r²SCAN gives tetragonal Li2HgGeTe4 [I-42m] (temperature: 300) a κL along c at 300 K (r2SCAN-BTE) of 1.08 W/m·K.
r²SCAN gives orthorhombic Mg2NbO2F3 [Pmn2_1] (temperature: 300) a κL along c at 300 K (r2SCAN-BTE) of 15.19 W/m·K.
r²SCAN gives KMgAlP2 [P2/m] (temperature: 300) a κL along c at 300 K (r2SCAN-BTE) of 2.66 W/m·K.
r²SCAN gives cubic Lu2Y2C3 [I2_13] (temperature: 300) a κL along c at 300 K (r2SCAN-BTE) of 3.24 W/m·K.